With r²SCAN+rVV10, we obtain for Zr3Ag (Pm-3m) a G-modulus of 20 GPa and an elastic modulus (E) of 57 GPa.